Computed values

Within r²SCAN+D3(BJ)-ATM, Mg$_{2}$O$_{3}$Sr(100) surface (#71) (film 6.7 angstroms in thickness) is found to have an ionization potential of 4.63 eV.
The (100) surface of PbCd4Te5 (Imm2) (6.9 Å film) was studied in PBEsol, where its ionization potential equals 5.00 eV.